Computed values

With r²SCAN, we obtain for AuBO₂ (I-42d, tetragonal) a density of 10.48 g/cm³, a mean distance to the nearest neighbour of 1.740 Å, a lattice constant a of 4.688 Å, a lattice constant c of 6.914 Å and a mean distance from the Au site to its 4 nearest neighbours of 2.452 Å.